When mercury in Al10Ga23In3N36 is calculated with VASP (HSE06 on PBE+U geometries), the luminescence energy is 2.14 eV and the radiative electron capture coefficient is 0.297 10⁻¹³ cm³/s.